Calculated properties

O atom migration along the coincidence-matched Ir(111)/TiN(111) heterointerface with Ti-terminated TiN, matched at 16:13 surface cells, rotated by 13.9°, TiN strained by 0.8% and 0.8%; r2SCAN (remark: this method missed its lab check; an idealized interface; metastable, as the host can rebuild around the defect); excess energy of O on a substitutional site over the most favorable O configuration there: 0.45 eV
O diffusion in bulk hcp Ti; r2SCAN (remark: this method missed its lab check); excess energy of O on a substitutional site over the most favorable O configuration there: 2.37 eV; energy of the O interstitial relative to the lowest-energy O configuration there: 0.00 eV
grain-boundary diffusion of O in the Σ9 (114)[11̄0] symmetric tilt boundary of bcc W; r2SCAN (remark: this method missed its lab check); excess energy of O on a substitutional site over the most favorable O configuration there: 1.23 eV; energy of the O interstitial relative to the lowest-energy O configuration there: 0.00 eV